Simulation summary

With r²SCAN ΔSCF on r²SCAN+rVV10 geometries, we obtain for a surface O atom (bonded to 3 La, and to Hf of the adsorbate; 0.5 Å above the adsorbate-free surface's top heavy atom) beside intact adsorbed HfCp(NMe2)3 on bare hexagonal La2O3(0001) (coverage 0.83 per nm²) (remark: its lab check passed, but had no case like this; the substrate's O line converged slowly) a ΔBE_initial(O 1s) vs. substrate peak of 0.56 eV.